Computed values

amorphous form of InGaZnO4, In atom (bonded to 5 O; 3.17 Å from the defect) at an O vacancy holding one H (charge -1; as H on metal; the missing O was bonded to 1 In, 1 Ga and 1 Zn; nearest metals Zn at 2.0 Å, In at 2.1 Å, Ga at 2.2 Å, Ga at 2.6 Å and Ga at 2.9 Å); HSE06 on r²SCAN geometries (remark: such values missed their lab check, which had only other elements; a learned potential made the glass; it may ionize in a larger cell; metals trap two of the electrons, and in HSE06 such forms are almost never as stable as charge +1); indium-115 quadrupolar coupling C_Q 277 MHz
amorphous InGaZnO_x (In/Ga/Zn molar ratio 2/1/1), In atom (with a share of the trapped electrons; neighbours O at 2.09, 2.31, 2.34, 2.48 and 2.59 Å; nearest metal In at 3.18 Å; 1.75 Å from the defect) at an O vacancy (charge 0; the missing O was bonded to 2 In and 1 Ga; nearest metals In at 1.6 Å, In at 1.8 Å, In at 2.7 Å, Ga at 2.8 Å and Ga at 3.4 Å); LAK on r²SCAN geometries (remark: such values missed their lab check, which had only other elements; a learned potential made the glass); indium-115 quadrupolar coupling C_Q -381 MHz; electric-field-gradient (EFG) asymmetry η 0.44
amorphous InGaZnO_x (In/Ga/Zn molar ratio 5/1/6), In atom (with a share of the trapped electrons; neighbours O at 2.12, 2.12 and 2.20 Å; nearest metal In at 2.79 Å; 2.3 Å from the defect) at an O vacancy holding one H (charge -1; as H on metal; the missing O was bonded to 2 In and 2 Zn; nearest metals Zn at 2.0 Å, Zn at 2.1 Å, In at 2.1 Å, In at 2.3 Å and In at 3.7 Å); LAK on r²SCAN geometries (remark: such values missed their lab check, which had only other elements; a learned potential made the glass; metals trap two of the electrons, and in HSE06 such forms are almost never as stable as charge +1; includes a lasting rearrangement of the glass); indium-115 quadrupolar coupling C_Q -378 MHz; electric-field-gradient (EFG) asymmetry η 0.44
indium zinc oxide (amorphous, 5 In per 1 Zn), In atom (bonded to 5 O at 2.10 to 2.20 Å), defect-free, quenched sample 2; LAK on r²SCAN geometries (remark: such values missed their lab check, which had only other elements; a learned potential made the glass); indium-115 quadrupolar coupling C_Q 226 MHz
amorphous In-Ga-Zn oxide (In:Ga:Zn = 1:1:2), In atom (bonded to 5 O; 2.89 Å from the defect) at interstitial H (charge -1; as H on metal; nearest metals In at 1.8 Å, In at 2.0 Å, In at 2.9 Å, Zn at 3.0 Å and Zn at 3.0 Å); LAK on r²SCAN geometries (remark: such values missed their lab check, which had only other elements; a learned potential made the glass; usually not the lowest form at this charge; includes a lasting rearrangement of the glass); indium-115 quadrupolar coupling C_Q -136 MHz
amorphous InGaZnO_x (In/Ga/Zn molar ratio 1/3/2), In atom (bonded to 6 O at 2.09 to 2.41 Å), defect-free, quenched sample 3; LAK on r²SCAN geometries (remark: such values missed their lab check, which had only other elements; a learned potential made the glass; the sign means little, as η is near 1); indium-115 quadrupolar coupling C_Q -84 MHz
amorphous InGaZnO_x (In/Ga/Zn molar ratio 4/1/1), In atom (bonded to 5 O; to 4 O without the defect; 3.89 Å from the defect) at an O vacancy holding two H (charge +2; as one H on metal and a hydroxyl; the missing O was bonded to 4 In; nearest metals In at 2.1 Å, In at 2.2 Å, In at 2.3 Å, In at 2.7 Å and In at 3.6 Å); LAK on r²SCAN geometries (remark: such values missed their lab check, which had only other elements; a learned potential made the glass; includes a lasting rearrangement of the glass); indium-115 quadrupolar coupling C_Q 137 MHz
amorphous form of In2O3, In atom (bonded to 6 O at 2.08 to 2.51 Å), defect-free, quenched sample 2; r²SCAN (remark: such values missed their lab check, which had only other elements; a learned potential made the glass); indium-115 quadrupolar coupling C_Q 218 MHz; electric-field-gradient (EFG) asymmetry η 0.15
amorphous InGaZnO_x (In/Ga/Zn molar ratio 2/1/3), In atom (bonded to 6 O at 2.10 to 2.30 Å), defect-free, quenched sample 1; HSE06 on r²SCAN geometries (remark: such values missed their lab check, which had only other elements; a learned potential made the glass); indium-115 quadrupolar coupling C_Q -228 MHz
amorphous InGaZnO_x (In/Ga/Zn molar ratio 1/2/1), In atom (bonded to 5 O; 2.64 Å from the defect) at interstitial H (charge -1; as a hydroxyl; nearest metals Ga at 2.3 Å, Zn at 2.3 Å, In at 2.6 Å, Ga at 2.8 Å and Ga at 3.0 Å); r²SCAN (remark: such values missed their lab check, which had only other elements; a learned potential made the glass; it may ionize in a larger cell; metals trap two of the electrons, and in HSE06 such forms are almost never as stable as charge +1); indium-115 quadrupolar coupling C_Q 322 MHz; electric-field-gradient (EFG) asymmetry η 0.72
amorphous In-Ga-Zn oxide (In:Ga:Zn = 5:1:3), In atom (bonded to 5 O; 3.36 Å from the defect) at interstitial H (charge +1; as a hydroxyl; nearest metals Zn at 2.2 Å, Ga at 2.5 Å, In at 2.7 Å, In at 2.7 Å and In at 2.7 Å); LAK on r²SCAN geometries (remark: such values missed their lab check, which had only other elements; a learned potential made the glass; the structure isn't a minimum in HSE06); indium-115 quadrupolar coupling C_Q -217 MHz
amorphous InGaZnO_x (In/Ga/Zn molar ratio 10/1/1), In atom (bonded to 6 O; 3.71 Å from the defect) at interstitial H (charge -1; as H on metal; nearest metals In at 1.8 Å, In at 2.0 Å, Ga at 3.2 Å, In at 3.3 Å and Zn at 3.5 Å); HSE06 on r²SCAN geometries (remark: such values missed their lab check, which had only other elements; a learned potential made the glass; usually not the lowest form at this charge; the sign means little, as η is near 1); indium-115 quadrupolar coupling C_Q 247 MHz
amorphous In-Ga oxide (In:Ga = 3:1), In atom (bonded to 6 O at 2.13 to 2.43 Å), defect-free, quenched sample 3; HSE06 on r²SCAN geometries (remark: such values missed their lab check, which had only other elements; a learned potential made the glass); indium-115 quadrupolar coupling C_Q 122 MHz
indium zinc oxide (amorphous, 1 In per 1 Zn), In atom (bonded to 5 O at 2.07 to 2.29 Å), defect-free, quenched sample 4; r²SCAN (remark: such values missed their lab check, which had only other elements; a learned potential made the glass); indium-115 quadrupolar coupling C_Q -188 MHz; electric-field-gradient (EFG) asymmetry η 0.57
indium zinc oxide (amorphous, 2 In per 1 Zn), In atom (bonded to 6 O; 3.78 Å from the defect) at an O vacancy holding two H (charge +2; as one H on metal and a hydroxyl; the missing O was bonded to 2 In and 2 Zn; nearest metals In at 2.0 Å, Zn at 2.1 Å, In at 2.7 Å, Zn at 3.3 Å and Zn at 3.4 Å); HSE06 on r²SCAN geometries (remark: such values missed their lab check, which had only other elements; a learned potential made the glass); indium-115 quadrupolar coupling C_Q -183 MHz
amorphous In-Ga-Zn oxide (In:Ga:Zn = 3:1:2), In atom (neighbours O at 2.03, 2.24, 2.25 and 2.28 Å; H at 1.74 Å; nearest metal Zn at 2.99 Å; 1.74 Å from the defect) at interstitial H (charge -1; as H on metal; nearest metals In at 1.7 Å, Zn at 2.4 Å, Zn at 2.4 Å, Zn at 2.5 Å and In at 2.8 Å); r²SCAN (remark: such values missed their lab check, which had only other elements; a learned potential made the glass; usually not the lowest form at this charge); indium-115 quadrupolar coupling C_Q -418 MHz; electric-field-gradient (EFG) asymmetry η 0.36
amorphous InGaZnO_x (In/Ga/Zn molar ratio 1/1/4), In atom (with a share of the trapped electrons; neighbours O at 2.04, 2.17, 2.28 and 2.33 Å; nearest metal In at 2.77 Å; 4.16 Å from the defect) at interstitial H (charge -1; as a hydroxyl; nearest metals Ga at 2.5 Å, Zn at 2.7 Å, In at 2.8 Å, Ga at 3.4 Å and Zn at 3.6 Å); HSE06 on r²SCAN geometries (remark: such values missed their lab check, which had only other elements; a learned potential made the glass; metals trap two of the electrons, and in HSE06 such forms are almost never as stable as charge +1; includes a lasting rearrangement of the glass); indium-115 quadrupolar coupling C_Q -326 MHz; electric-field-gradient (EFG) asymmetry η 0.19
indium gallium oxide (amorphous, 1 In per 1 Ga), In atom (bonded to 6 O; 2.61 Å from the defect) at interstitial H (charge -1; as a hydroxyl; nearest metals Ga at 2.6 Å, In at 2.6 Å, In at 2.6 Å, In at 2.7 Å and In at 3.2 Å); r²SCAN (remark: such values missed their lab check, which had only other elements; a learned potential made the glass; it may ionize in a larger cell; metals trap two of the electrons, and in HSE06 such forms are almost never as stable as charge +1); indium-115 quadrupolar coupling C_Q 231 MHz; electric-field-gradient (EFG) asymmetry η 0.66
indium gallium oxide (amorphous, 1 In per 2 Ga), In atom (bonded to 6 O at 2.11 to 2.38 Å), defect-free, quenched sample 2; LAK on r²SCAN geometries (remark: such values missed their lab check, which had only other elements; a learned potential made the glass; the sign means little, as η is near 1); indium-115 quadrupolar coupling C_Q 163 MHz
amorphous InGaZnO_x (In/Ga/Zn molar ratio 2/3/1), In atom (bonded to 5 O; 3.84 Å from the defect) at an O vacancy holding one H (charge +1; as H on metal; the missing O was bonded to 1 In and 2 Ga; nearest metals Ga at 1.8 Å, In at 2.2 Å, Ga at 2.9 Å, Ga at 3.4 Å and Ga at 3.6 Å); HSE06 on r²SCAN geometries (remark: such values missed their lab check, which had only other elements; a learned potential made the glass; includes a lasting rearrangement of the glass); indium-115 quadrupolar coupling C_Q -124 MHz
amorphous InGaZnO_x (In/Ga/Zn molar ratio 1/4/1), In atom (bonded to 5 O at 2.03 to 2.52 Å), defect-free, quenched sample 1; r²SCAN with semicore states (remark: such values missed their lab check, which had only other elements; a learned potential made the glass); indium-115 quadrupolar coupling C_Q -258 MHz
indium zinc oxide (amorphous, 1 In per 3 Zn), In atom (bonded to 5 O; 2.89 Å from the defect) at interstitial H (charge -1; as a hydroxyl; nearest metals Zn at 2.4 Å, Zn at 2.5 Å, Zn at 2.6 Å, Zn at 2.6 Å and Zn at 2.7 Å); LAK on r²SCAN geometries (remark: such values missed their lab check, which had only other elements; a learned potential made the glass; it may ionize in a larger cell; metals trap two of the electrons, and in HSE06 such forms are almost never as stable as charge +1; the sign means little, as η is near 1); indium-115 quadrupolar coupling C_Q 86 MHz
amorphous InGaZnO_x (In/Ga/Zn molar ratio 2/2/1), In atom (bonded to 6 O; 3.38 Å from the defect) at interstitial H (charge +1; as a hydroxyl; nearest metals Ga at 2.3 Å, Ga at 2.5 Å, Ga at 2.5 Å, In at 2.6 Å and Zn at 3.0 Å); r²SCAN (remark: such values missed their lab check, which had only other elements; a learned potential made the glass); indium-115 quadrupolar coupling C_Q -199 MHz; electric-field-gradient (EFG) asymmetry η 0.39
amorphous InGaZnO_x (In/Ga/Zn molar ratio 4/2/3), In atom (with a share of the trapped electrons; neighbours O at 2.08, 2.20, 2.34 and 2.37 Å; nearest metal In at 2.94 Å; 1.63 Å from the defect) at an O vacancy (charge 0; the missing O was bonded to 3 In; nearest metals In at 1.6 Å, In at 2.0 Å, In at 2.2 Å, Ga at 3.0 Å and Zn at 3.2 Å); r²SCAN (remark: such values missed their lab check, which had only other elements; a learned potential made the glass); indium-115 quadrupolar coupling C_Q -240 MHz; electric-field-gradient (EFG) asymmetry η 0.49